Simulation summary

Task: estimate the PBEsol result for the (11-20) surface of Al2Cu2Ga (P3m1, No. 156) (6.2 Å slab).
Answer: average distance from each atom to its closest neighbor 2.482 Å, distance between the top and bottom atomic planes of the slab 4.498 Å and shortest interatomic contact 2.463 Å

Task: estimate the PBE result for the (100) surface of Si2Zr3 (P4/mbm, No. 127) (10.7 Å slab).
Answer: work function 3.5 eV

Task: estimate the MACE-MPA-0 (machine-learned potential) result for a Cd_Mg⁰ center (site 1 of 3) in CdMg6O8Zn (P4/mmm, No. 123) (32-atom simulation cell, with respect to the elemental phases).
Answer: E_f 3.7 eV

Q: What does PBEsol give for the (110) surface of monoclinic indium germanate (5.2 Å slab)?
A: The average distance from each atom to its closest neighbor is 1.827 Å, the distance between the top and bottom atomic planes of the slab is 4.425 Å and the shortest interatomic contact is 1.754 Å.

Task: estimate the PBEsol result for AlB2-type HfB2 (P6/mmm).
Answer: near-Fermi-level density of states (DOS, window half-width ≈ 0.4 eV) 0.083 states/eV per atom

Q: What does PBEsol give for the (110) surface of NbSi4Ti (F222, No. 22) (8.3 Å slab)?
A: The average distance from each atom to its closest neighbor is 2.492 Å, the distance between the top and bottom atomic planes of the slab is 7.463 Å and the shortest interatomic contact is 2.431 Å.

Task: estimate the MACE-MPA-0+D3(BJ) (machine-learned potential) result for BiSbSeTe2 (P2_1/m, No. 11).
Answer: V/N 31 Å3/atom

Task: estimate the PBE+D3(BJ) result for an isolated sheet of CdI2-type magnesium iodide (2-layer stack).
Answer: cleaving energy 0.2 J m⁻²

Task: estimate the CHGNet 0.3.0 (machine-learned potential) result for the (010) surface of Zr2CoP (P21/m) (7.3 Å film).
Answer: γ_surf 1.2 J m⁻²

Q: What does PBE give for the (11-20) surface of AlInPSb (P3m1, No. 156) (8.5 Å slab)?
A: The EA is 3.9 eV.

Q: What does PBE give for the (11-20) surface of ordered Ga0.5Al0.5P (R3m, No. 160) (9.6 Å slab)?
A: The EA is 4.6 eV.

Task: estimate the PBEsol result for the (10-10) surface of cupric oxide (CuO) (P6_3mc, No. 186) (8.0 Å slab).
Answer: near-Fermi-level density of states (DOS, window half-width ≈ 0.2 eV) 1.088 states/eV per atom

Q: What does PET-MAD-S 1.6 (machine-learned potential) give for the (11-20) surface of AsClNaTi (R3m, No. 160) (7.0 Å slab)?
A: The γ_surf is 0.3 J m⁻².

Q: What does LDA give for an isolated sheet of Al2InP3 (P3m1, No. 156) (2-layer stack) (remark: doubtful)?
A: The work function is 5.7 eV.

Task: estimate the PBE result for a Va_Ge⁰ center (site 6 of 7) in Ge7S2SeTe4 (Cm, No. 8) (42-atom supercell).
Answer: mean outward NN displacement Δr around the defect 0.080 Å and largest atomic shift in the host crystal 0.413 Å

Q: What does PBEsol give for the (100) surface of O4SnTi (Pmn2_1, No. 31) (9.2 Å slab)?
A: The VBM depth below vacuum is 6.4 eV.

Task: estimate the PBE result for HgSn3 (P6_3/mmc, No. 194) (remark: doubtful).
Answer: near-Fermi-level density of states (DOS, window half-width ≈ 0.2 eV) 0.453 states/eV per atom

Q: What does WC give for the (111) surface of Fe (Fm-3m) (5.9 Å film) (remark: doubtful)?
A: The calculated band gap is 0.0 eV.
As measured, bulk Fe (Im-3m) has a band gap of 0 eV (a metal, no gap).

Q: What does LDA give for the (11-20) surface of CdN2Si (R3m, No. 160) (9.5 Å slab)?
A: The calculated band gap is 0.3 eV.

Task: estimate the PET-MAD-S 1.6 (machine-learned potential) result for the (11-20) surface of C2SiTi (R3m, No. 160) (8.0 Å slab).
Answer: γ_surf 2.1 J m⁻²

Q: What does MACE-MPA-0 (machine-learned potential) give for Pb4TeS3 (Pm-3m)?
A: The G_Hill is 22.36 GPa, the E_VRH is 57.54 GPa, the Poisson's ratio from the Hill-averaged bulk and shear moduli is 0.286, the aggregate compressional wave velocity V_P is 3.181 km/s, the polycrystalline transverse sound velocity is 1.740 km/s and the Θ_D (elastic) is 186.8 K.

Q: What does PBE give for the (001) surface of NbV2Si6 (C222) (19.4 Å film)?
A: The near-Fermi-level density of states (DOS, window half-width ≈ 0.2 eV) is 0.610 states/eV per atom.

Task: estimate the r2SCAN result for the (001) surface of karrooite (magnesium dititanate) (Cmcm, No. 63) (15.0 Å slab).
Answer: VBM depth below vacuum 6.3 eV

Q: What does PBEsol give for the (001) surface of tellurium dioxide (TeO2) (P4_32_12, No. 96) (5.6 Å slab)?
A: The VBM depth below vacuum is 6.0 eV.

Q: What does vdW-DF2 give for Bi2GeTe4 (R3m, No. 160) (remark: doubtful)?
A: The CBM effective mass is 0.37 mₑ.

Q: What does PBEsol give for the (111) surface of alpha-germanium (slab thickness 13.1 Å, H-passivated)?
A: The z_max − z_min of the non-H nuclei in the slab is 10.54 Å and the minimum interatomic distance excluding H atoms is 2.445 Å.

Task: estimate the r2SCAN result for a Sn_In center (4-fold site) in AlInO3 (Cm, No. 8) (with 25% tin) (remark: doubtful: the moment doesn't fit the electron count, so bands are partly filled on this k-mesh).
Answer: total spin moment per cell 0.532 μB and largest single-site spin moment (m_max) 0.147 μB

Q: What does r2SCAN give for a Hf_Ti center (site 1 of 2) in BST50 (BaSrTi2O6) (Pmm2, No. 25) (site fraction 1/8)?
A: The lattice parameter a is 3.963 Å, the unit-cell edge length b is 5.652 Å, the lattice constant c is 5.667 Å, the average bond length at the dopant site (6 nearest neighbors) is 2.056 Å and the ΔV/V (per-atom volumes) is 1.841 %.

Q: What does PBEsol give for Ca6AuMg (C2/m)?
A: The V/N is 33 Å3/atom.

Q: What does r2SCAN give for the (001) surface of Li4PH (I41/a) (12.1 Å film) (remark: doubtful)?
A: The shortest interatomic contact is 1.806 Å.

Task: estimate the WC result for Zr substituting for Sr in SrCd (Pm-3m) (3.7% Zr).
Answer: near-Fermi-level density of states (DOS, window half-width ≈ 0.4 eV) 0.670 states/eV per atom

Task: estimate the PBE result for the (11-20) surface of cesium hexafluoroantimonate (CsSbF6) (R-3, No. 148) (8.2 Å slab).
Answer: average distance from each atom to its closest neighbor 2.069 Å, distance between the top and bottom atomic planes of the slab 6.931 Å and shortest interatomic contact 1.911 Å